the gas-phase dissociative ionization e⁻ + Al(OMe) → Al⁺ + OCH3 + 2 e⁻ was studied in B2GP-PLYP-D3(BJ)//ωB97X-D3(BJ) (remark: not checked against measurements), where its thermochemical threshold at 0 K equals 10.93 eV. the gas-phase DI channel e⁻ + ZnH(CF3) → 2e⁻ + Zn(CF3)⁺ + H was studied in PBE0-D3(BJ)//ωB97X-D3(BJ) (remark: not checked against measurements), where its thermochemical threshold at 0 K equals 11.35 eV. Within B2GP-PLYP-D3(BJ)//ωB97X-D3(BJ), the gas-phase ion-pair formation e⁻ + BMeF → BMe⁺ + F⁻ + e⁻ (remark: not checked against measurements) is found to have a thermochemical threshold at 0 K of 11.30 eV. Within B2GP-PLYP-D3(BJ)//ωB97X-D3(BJ), the gas-phase dissociative electron attachment e⁻ + RhCp(CO)(PH3) → RhCp(PH3)⁻ + CO (remark: not checked against measurements) is found to have a thermochemical threshold at 0 K of 1.68 eV.